Computed values

formula  space group  system  lab value  theory  remark  result
C15 Co2Ti  Fd-3m  sodium dopant on a titanium site (NaTi), 1 out of 8  -  BEEF-vdW  -  substitution energy 2.8 eV
monoclinic AgAuCl4  C2/c  two-dimensional (2D) nanosheet, 1-layer  -  rVV10  doubtful  directionally averaged hole effective mass (harmonic mean) 2.734 m_e
tetragonal Br2Cr  P42/mnm  -  -  GW (G0W0@r²SCAN)  -  computed Eg 2.5 eV
NiRhF6  R-3  neutral F interstitial, 32-atom cell  -  DFT (PBEsol)  -  density of states N(E) averaged over approximately EF ± 0.4 eV 0.593 states/eV per atom; spin polarisation near the Fermi level -41.32 %; total spin moment per cell 10.91 μ_B; largest atomic spin magnetic moment 1.745 μ_B
tetragonal Ba2PdRh3Sb4  P-4m2  -  -  DFT (PBEsol)  -  density of states N(E) averaged over approximately EF ± 0.4 eV 0.637 states/eV per atom
CoPt  P-1  -  CoPt (CuAuI type, P4/mmm): ordered moment = 1.6 μB (for Co, atomically ordered)  DFT (r2SCAN)  -  density of states N(E) averaged over approximately EF ± 0.4 eV 0.873 states/eV per atom; spin polarisation near the Fermi level -68.39 %; largest atomic spin magnetic moment 2.137 μ_B
rhombohedral ClF4K5  R-3m  neutral vacant chlorine site (VCl), 40-atom supercell, elemental reference states  -  DFT (PBEsol)  -  ΔEf 4.4 eV
Y3InN2  P63/mmc  Hf substituting for Y (6-fold site), 1 in 18  -  hybrid DFT (HSE06)  doubtful  density of states N(E) averaged over approximately EF ± 0.4 eV 0.287 states/eV per atom
MAX-phase CGaV2  -  fluorine dopant on a carbon site (F(C)), 1 out of 8  -  DFT (r2SCAN)  -  unit-cell parameter a 2.891 angstrom; cell length c 13.10 angstrom; average distance from the dopant site to its 6 nearest neighbors 2.220 angstrom; lattice volume change on a per-atom basis 0.618 %
rhombohedral CuGaLaNi(11-20) surface  R3m  t_film = 6.3 Å  -  HSE12s  -  WF 3.3 eV
NbW2ReSe8  Imm2  neutral W-on-Se antisite (site 1 of 4), 24-atom cell  -  OFR2  -  computed widest band gap in the vicinity of the Fermi level 0.495 eV; computed energy of the lowest unoccupied state relative to the highest occupied state 0.000 eV
orthorhombic Al3Sc2Zn  Pmm2  neutral vacant zinc site (VZn), 36-site supercell  -  DFT (r2SCAN)  -  density of states N(E) averaged over approximately EF ± 0.4 eV 0.508 states/eV per atom
tetragonal As2BaLi2  I4/mmm  -  -  r²SCANh  -  atomic volume 22 Å³/atom
tetragonal Al4AuBa2In3  P-4m2  -  -  hybrid DFT (HSE06)  -  density of states N(E) averaged over approximately EF ± 0.4 eV 0.310 states/eV per atom
tetragonal AgPd2Sc2(100) surface  P4/mbm  t_film = 3.7 Å  -  r²SCAN+SOC  -  WF 3.8 eV
tetragonal AgNTi2Zr  P4/mmm  neutral vacant titanium site (VTi), 30-atom supercell, elemental reference states  -  r²SCAN+D3(BJ)-ATM  -  ΔEf 2.2 eV
monoclinic AsITe  P21/m  neutral vacant arsenic site (VAs), 24-atom supercell, elemental reference states  -  SevenNet-0+D3(BJ) (machine-learned potential)  -  ΔEf 0.6 eV
hexagonal Pt2ScZn3  P6/mmm  neutral vacant zinc site (VZn), 36-atom supercell, elemental reference states  -  hybrid DFT (HSE06)  doubtful: it includes the strain energy of another functional's geometry  ΔEf 1.0 eV
hexagonal Pt3U(0001) surface  -  t_film = 9.9 Å  -  DFT (PBEsol)  -  surface energy 1.5 J m⁻²
Cu2Sn2AsP2Sb  C2  -  -  hybrid DFT (HSE06)  -  density of states N(E) averaged over approximately EF ± 0.4 eV 0.345 states/eV per atom
tetragonal ordered La3In0.75Al0.25  P4/mmm  -  -  DFT (LDA)  -  density of states N(E) averaged over approximately EF ± 0.4 eV 1.178 states/eV per atom
LaIrSbO  P4/nmm  -  -  DFT (r2SCAN)  -  density of states N(E) averaged over approximately EF ± 0.4 eV 0.335 states/eV per atom
stannite Cu2CdGeSe4  I-42m  -  band gap = 1.2 eV (α, stannite type)  hybrid DFT (HSE06)  -  computed widest band gap in the vicinity of the Fermi level 0.904 eV; computed energy of the lowest unoccupied state relative to the highest occupied state 0.904 eV
KRb3CdP2  R3m  -  -  DFT (PBEsol)  doubtful  direction-averaged optical dielectric constant 5.059; long-wavelength index of refraction (isotropic average) 2.249
CdHgZn2S3Se  Cm  -  -  vdW-DF-cx  -  directionally averaged hole effective mass (harmonic mean) 0.266 m_e; mixing enthalpy with respect to Cm Hg2Zn2S3Se and Cm Cd2Zn2S3Se -0.454 meV/atom
monoclinic O2Sr(010) surface  C2/c  t_film = 7.6 Å  -  DFT (r2SCAN)  -  E_vac − E_CBM 1.1 eV
hexagonal AlTi3  P63/mmc  lead dopant on a titanium site (PbTi), 5.56% Pb-doped  undoped AlTi3 (P63/mmc): band gap = 0 eV (metallic, no gap)  PBE0  doubtful  computed widest band gap in the vicinity of the Fermi level 0.717 eV; computed energy of the lowest unoccupied state relative to the highest occupied state 0.717 eV
trigonal CsF6LiZr  P312  -  -  BEEF-vdW  -  me* 0.67 m_e
CrRu2Zn  P4/mmm  (110) surface, 8.1 Å film  -  DFT (LDA)  doubtful: it includes the strain energy of another functional's geometry  surface energy 2.7 J m⁻²
trigonal Al2C2Mo3Nb  P3m1  -  -  vdW-DF  -  density of states N(E) averaged over approximately EF ± 0.4 eV 0.526 states/eV per atom
monoclinic AlAs3Ga4P2  Cm  -  -  WC  -  me* 0.08 m_e
W3MoSSe7  Pm  neutral Se vacancy (site 6 of 7), 24-atom cell, from the pure elements  -  MS-B86bl  doubtful: it includes the strain energy of another functional's geometry  ΔEf 2.7 eV